DFT results

- monoclinic Be3F6Hg in No. 8, non-spin-polarized: r2SCAN+rVV10 calculated E_gap 3.96 eV
- BeAl2GeN4 in I-42m: DD-RSH-CAM with spin-orbit coupling calculated E_gap 5.35 eV
- orthorhombic Ag3Mn in No. 74: r2SCAN calculated E_gap 0.00 eV
- cubic AuTlZr in No. 216: r2SCAN calculated E_gap 0.45 eV
- rhombohedral PtSb2Se5 in No. 166: HSEsol calculated E_gap 0.23 eV
- cubic F6PTl in No. 205: HSE06 calculated E_gap 7.55 eV
- tetragonal AlLiMgP2 in No. 82: r2SCAN calculated E_gap 1.89 eV
- Tc5Ge2As2 in C2/m: PBEsol calculated E_gap 0.00 eV
- monoclinic Ag2BiInS4 in No. 13: r2SCAN calculated E_gap 0.15 eV
- SnTa2O6 in R3m: r2SCAN calculated E_gap 3.04 eV
- SnGeTe2 in Fd-3m: r2SCAN+rVV10 (remark: without spin-orbit coupling) calculated E_gap 0.19 eV
- orthorhombic BiCs3SbY in No. 57: HSE06 calculated E_gap 1.08 eV
- hexagonal SSe3W2 in No. 187: HSE06+D3 calculated E_gap 1.00 eV
- orthorhombic Ga2Te4Zn3 in No. 25: r2SCAN+rVV10 calculated E_gap 0.26 eV
- AcTiO3 in Pnma: HSE06 calculated E_gap 0.92 eV
- monoclinic Mg2S4Sn in No. 10: HSE06 calculated E_gap 1.29 eV [measured: Mg2S4Sn (orthorhombic, Pnma): band gap 2.05 eV (approximate)]
- NaYCd2Te2Se2 in R-3m: r2SCAN+rVV10 calculated E_gap 1.71 eV
- Cs3Rb6Tl3Re12Te29Se in R3: HSE06 calculated E_gap 1.80 eV
- monoclinic Ca2Sb2Zn in No. 6: r2SCAN calculated E_gap 0.00 eV
- hexagonal GeNbTaV3 in No. 186: r2SCAN calculated E_gap 0.00 eV
- monoclinic AlCs2F5HO in No. 14: r2SCAN+rVV10 calculated E_gap 4.64 eV
- rhombohedral SiTe3Y in No. 148: HSE06 calculated E_gap 1.60 eV
- Cs2Cu2SnSe4 in Ibam: HSE06 calculated E_gap 1.88 eV
- trigonal Mg4N3O3Ti2 in No. 164: PBEsol calculated E_gap 0.00 eV